Calculated properties

the gas-phase dissociation SiH2FI → SiH2I + F by PBE0-D3(BJ)//ωB97X-D3(BJ) (remark: not checked against measurements) => dissociation energy at 0 K 6.15 eV
the gas-phase dissociation SiH3F → SiH3 + F by ωB97M-V//ωB97X-D3(BJ) (remark: not checked against measurements) => dissociation energy at 0 K 6.45 eV
gas-phase Ta(NH$_{2}$)$_{3}$ fragmentation yielding Ta(NH$_{2}$)$_{2}$ and NH$_{2}$ by ωB97M-V//ωB97X-D3(BJ) (remark: not checked against measurements) => dissociation energy at 0 K 4.27 eV
Cl atom loss from gaseous HfCl(OH) to form Hf(OH) by PBE0-D3(BJ)//ωB97X-D3(BJ) (remark: not checked against measurements; the spin-orbit correction may lower a closed shell slightly too much) => dissociation energy at 0 K 5.09 eV
the gas-phase dissociation CFBr2I → CFBrI + Br by CCSD(T)//ωB97X-D3(BJ) (remark: not checked against measurements) => dissociation energy at 0 K 2.47 eV
H atom loss from gaseous V(O)H to form VO by CCSD(T)//ωB97X-D3(BJ) (remark: not checked against measurements; some of this molecule's thresholds have a large triples correction) => dissociation energy at 0 K 2.51 eV
loss of one N atom from N(OH) to give OH in the gas phase by PBE0-D3(BJ)//ωB97X-D3(BJ) (remark: not checked against measurements) => dissociation energy at 0 K 3.26 eV
the gas-phase dissociation SiHCl2Br → SiHClBr + Cl by PBE0-D3(BJ)//ωB97X-D3(BJ) (remark: not checked against measurements) => dissociation energy at 0 K 4.56 eV
gas-phase dissociation SnCl2(NMe3) → SnCl(NMe3) + Cl by ωB97M-V//ωB97X-D3(BJ) (remark: not checked against measurements) => dissociation energy at 0 K 4.19 eV
gas-phase dissociation InCl2(NMe3) → InCl2 + NMe3 by PBE0-D3(BJ)//ωB97X-D3(BJ) (remark: not checked against measurements) => dissociation energy at 0 K 1.10 eV
H atom loss from gaseous GeH$_{2}$ to form GeH by B2GP-PLYP-D3(BJ)//ωB97X-D3(BJ) (remark: not checked against measurements) => dissociation energy at 0 K 2.83 eV
the gas-phase dissociation CuCl(NH2) → Cu(NH2) + Cl by CCSD(T)//ωB97X-D3(BJ) (remark: not checked against measurements) => dissociation energy at 0 K 3.40 eV
O atom loss from gaseous RuO$_{2}$Br to form RuOBr by PBE0-D3(BJ)//ωB97X-D3(BJ) (remark: not checked against measurements; a ground state's spin is unsure) => dissociation energy at 0 K 4.73 eV
gas-phase diatomic SCl dissociating to S + Cl by PBE0-D3(BJ)//ωB97X-D3(BJ) (remark: not checked against measurements) => dissociation energy at 0 K 3.04 eV
the gas-phase dissociation Si(iBu)Cl3 → Si(iBu)Cl2 + Cl by PBE0-D3(BJ)//ωB97X-D3(BJ) (remark: not checked against measurements) => dissociation energy at 0 K 4.65 eV
gas-phase dissociation GeCl2(OMe2) → GeCl2 + Me2O by ωB97M-V//ωB97X-D3(BJ) (remark: not checked against measurements) => dissociation energy at 0 K 0.68 eV
gas-phase dissociation AsH2(NHMe) → AsH(NHMe) + H by CCSD(T)//ωB97X-D3(BJ) (remark: not checked against measurements) => dissociation energy at 0 K 2.91 eV
gas-phase dissociation Hnacnac → CH3NC(CH3)CHC(CH3)NH + CH3, parent molecule: N,N'-dimethyl-2,4-pentanediimine (enamine) by B2GP-PLYP-D3(BJ)//ωB97X-D3(BJ) (remark: not checked against measurements; spin-contaminated) => dissociation energy at 0 K 3.19 eV
gas-phase Nb(NH$_{2}$)$_{2}$ fragmentation yielding Nb(NH$_{2}$) and NH$_{2}$ by CCSD(T)//ωB97X-D3(BJ) (remark: not checked against measurements) => dissociation energy at 0 K 4.08 eV
the gas-phase dissociation ZrCl4(thf) → ZrCl4 + THF, thf: tetrahydrofuran by r2SCAN-D4//ωB97X-D3(BJ) (remark: not checked against measurements) => dissociation energy at 0 K 0.89 eV
gas-phase dissociation Ta(iPr)F4 → Ta(iPr)F3 + F by ωB97M-V//ωB97X-D3(BJ) (remark: not checked against measurements) => dissociation energy at 0 K 6.04 eV
gas-phase Ge(NH$_{2}$)$_{2}$ fragmentation yielding Ge(NH$_{2}$) and NH$_{2}$ by r2SCAN-D4//ωB97X-D3(BJ) (remark: not checked against measurements) => dissociation energy at 0 K 3.44 eV
the gas-phase dissociation InCl(NH2)2 → In(NH2)2 + Cl by CCSD(T)//ωB97X-D3(BJ) (remark: not checked against measurements) => dissociation energy at 0 K 4.06 eV
gas-phase dissociation W(OMe) → W + OCH3 by B2GP-PLYP-D3(BJ)//ωB97X-D3(BJ) (remark: not checked against measurements; includes a large, rough spin-orbit shift; a ground state's spin is unsure) => dissociation energy at 0 K 4.23 eV
the gas-phase dissociation SF6 → SF5 + F by ωB97M-V//ωB97X-D3(BJ) (remark: not checked against measurements) => dissociation energy at 0 K 4.37 eV
gas-phase dissociation Ru(CO)4(NMe3) → Ru(CO)3(NMe3) + CO by B2GP-PLYP-D3(BJ)//ωB97X-D3(BJ) (remark: not checked against measurements) => dissociation energy at 0 K 1.18 eV
loss of one Y atom from Y(NH$_{2}$) to give NH$_{2}$ in the gas phase by PBE0-D3(BJ)//ωB97X-D3(BJ) (remark: not checked against measurements; an atom's spin-orbit lowering may be too small) => dissociation energy at 0 K 4.14 eV
gas-phase dissociation Zr(NEt2)2 → Zr(NEt2) + NEt2 by B2GP-PLYP-D3(BJ)//ωB97X-D3(BJ) (remark: not checked against measurements; a ground state's spin is unsure) => dissociation energy at 0 K 3.91 eV
gas-phase dissociation GeMe2Cl → GeMeCl + CH3 by CCSD(T)//ωB97X-D3(BJ) (remark: not checked against measurements) => dissociation energy at 0 K 1.70 eV
gas-phase dissociation allyl → C2H3 + CH2, parent molecule: allyl radical by ωB97M-V//ωB97X-D3(BJ) (remark: not checked against measurements) => dissociation energy at 0 K 5.34 eV
F atom loss from gaseous GaFCl to form GaCl by PBE0-D3(BJ)//ωB97X-D3(BJ) (remark: not checked against measurements) => dissociation energy at 0 K 3.05 eV
H atom loss from gaseous SiH$_{2}$I to form SiHI by ωB97M-V//ωB97X-D3(BJ) (remark: not checked against measurements) => dissociation energy at 0 K 2.39 eV